With r2SCAN+rVV10, we obtain for a Si atom (bonded to 2 H and 2 C, and to 2 Cu of the surface) of intact adsorbed SiH2Me2 on adsorbate-free Cu(111) (surface coverage 1.14 nm⁻²) a bond length Si-H of 1.69 Å, a bond length Si-C of 1.87 Å, a bond length Si-Cu (to the surface) of 2.39 Å and a height above the adsorbate-free surface's top heavy atom of 2.1 Å.